Computed values

At the hybrid DFT (HSE06) level, B on N's site next to Mg on B's site in h-BN (P63/mmc) (at the measured lattice, charge 0, spin 1/2, about C1 symmetry, nucleus: Mg with 3 N at 1.92 to 2.15 Å, part of the defect, 2.28 Å from the atom with the most spin) (remark: the isotropic part lacks core polarization) shows a principal ²⁵Mg hyperfine value (smallest in size) of -16.5 MHz, a principal ²⁵Mg hyperfine value (middle in size) of -16.6 MHz and a principal ²⁵Mg hyperfine value (largest in size) of -22.1 MHz.
At the hybrid DFT (HSE06) level, the Mg-Be pair (MgSi–BeSi) in 4H-silicon carbide (P6_3mc) (4H polytype, charge -1, spin 1/2, on the hexagonal site of Si and the hexagonal site of Si, about C1 symmetry, nucleus: Mg with 4 C at 2.06 to 2.19 Å, part of the defect, 2.17 Å from the atom with the most spin) (remark: may be spin-contaminated; the isotropic part lacks core polarization) shows a principal ²⁵Mg hyperfine value (smallest in size) of 2.39 MHz, a principal ²⁵Mg hyperfine value (middle in size) of 7.17 MHz and a principal ²⁵Mg hyperfine value (largest in size) of 12.7 MHz.
At the hybrid DFT (HSE06) level, the Mg-B pair (MgGa–BGa) in gallium nitride (charge 0, spin 1/2, about C1 symmetry, nucleus: Mg with 4 N at 2.03 to 2.13 Å, part of the defect, 3.81 Å from the atom with the most spin) (remark: the isotropic part lacks core polarization) shows a principal ²⁵Mg hyperfine value (smallest in size) of 0.07 MHz, a principal ²⁵Mg hyperfine value (middle in size) of 0.08 MHz and a principal ²⁵Mg hyperfine value (largest in size) of -0.15 MHz.
At the hybrid DFT (HSE06) level, the vacancy-Na pair (VMg–NaMg) in magnesium oxide (charge +1, spin 2, about C2v symmetry, nucleus: Mg with 6 O at 2.00 to 2.23 Å, 4.7 Å from the atom with the most spin, mean of 2 alike) (remark: the isotropic part lacks core polarization) shows a principal ²⁵Mg hyperfine value (smallest in size) of 1.06 MHz, a principal ²⁵Mg hyperfine value (middle in size) of 1.67 MHz and a principal ²⁵Mg hyperfine value (largest in size) of 1.68 MHz.
At the hybrid DFT (HSE06) level, the Mg-La pair (MgHf–LaHf) in HZO (Pc) (polar orthorhombic phase, Hf and Zr in alternate (001) planes, charge 0, spin 1/2, about C1 symmetry, nucleus: Mg with 6 O at 2.00 to 2.27 Å, part of the defect, 3.09 Å from the atom with the most spin) (remark: a lower, rearranged state exists; the isotropic part lacks core polarization) shows a principal ²⁵Mg hyperfine value (smallest in size) of 0.04 MHz, a principal ²⁵Mg hyperfine value (middle in size) of 0.41 MHz and a principal ²⁵Mg hyperfine value (largest in size) of 0.42 MHz.
At the hybrid DFT (HSE06) level, Ge on Si's site next to Mg on Si's site in beta-Si3N4 (P63/m) (charge -1, spin 1/2, about Cs symmetry, nucleus: Mg with 4 N at 1.92 to 2.00 Å, part of the defect, 2.0 Å from the atom with the most spin) (remark: the isotropic part lacks core polarization) shows a principal ²⁵Mg hyperfine value (smallest in size) of 2.51 MHz, a principal ²⁵Mg hyperfine value (middle in size) of 3.02 MHz and a principal ²⁵Mg hyperfine value (largest in size) of 3.09 MHz.
At the hybrid DFT (HSE06) level, the N-Mg pair (NO–MgAl) in theta-alumina (charge +1, spin 1/2, on the O site with 3 Al at a mean 1.83 Å and the Al site with 6 O at a mean 1.93 Å, about C1 symmetry, nucleus: Mg with 5 O at 1.94 to 2.08 Å, part of the defect, 2.75 Å from the atom with the most spin) (remark: the isotropic part lacks core polarization) shows a principal ²⁵Mg hyperfine value (smallest in size) of 0.47 MHz, a principal ²⁵Mg hyperfine value (middle in size) of 0.49 MHz and a principal ²⁵Mg hyperfine value (largest in size) of -0.52 MHz.